Computed values

## YAgO2 (space group P6_3/mmc, hexagonal), under an applied pressure of 4 GPa
mBJ results
calculated E_gap: 3.2 eV